Q: What does PBEsol+DMFT give for K at the Nb position (8-fold site) in niobium silicide Nb5Si3 [P6_3/mcm, No. 193] (1 of 20 replaced)?
A: The max. long-lived d moment (PM state) is 0.161 μ_B and the highest instantaneous on-site magnetic moment of the d electrons is 1.756 μ_B.